Simulation summary

| crystal | system | method | remark | ⁴⁷Ti quadrupolar coupling constant [MHz] | spin density integrated over the atom's Voronoi cell [electrons] |
|---|---|---|---|---|---|
| rutile (TiO₂) | Mg_Ti-Mg_Ti, charge -1, spin 1/2, about C1 symmetry, nucleus: Ti with 6 O at 1.73 to 2.14 Å, 3.98 Å from the atom with the most spin | r2SCAN on HSE06 geometries | this charge is never the stable one | -30.4 | 0.000 |